At the r²SCAN+rVV10 level, the (010) face of PdCu4 in C2/m, No. 12 (5.5 Å film) (remark: doubtful) shows an average DOS within approximately ±0.2 eV of the Fermi level of 0.406 states/eV per atom.